DFT results

low-cristobalite SiO2 (101) facet terminated by single silanols at 4.9/nm², O atom (in H3HfO3; bonded to H and Hf; accepting an H bond from O; one of 3 alike) of the adsorbed product of the step O-HfCl(OH)2* + H2O → O-Hf(OH)3* + HCl (earlier: HfCl4 binds at O-H and loses Cl as HCl, then H2O replaces the grafted group's Cl with OH, releasing HCl (twice)), surface coverage 0.61 nm⁻² by HSE06 ΔSCF on r2SCAN+rVV10 geometries (remark: its lab check passed, but had no case like this; the product may have lower forms) -> E_B(O 1s) (adsorbate-free surface E_vac = 0, calibrated to one experimental line) 537.71 eV, O 1s core-level shift with respect to the substrate line -0.25 eV